Calculated properties

Crystal & Functional & Remark & Segregation energy relative to the most stable site in bulk Al (negative = favourable) [eV] \\
\hline
Mg diffusion along the Σ5 (210)[001] symmetric tilt grain boundary in fcc Al & r2SCAN & this method missed its lab check & -0.42 \\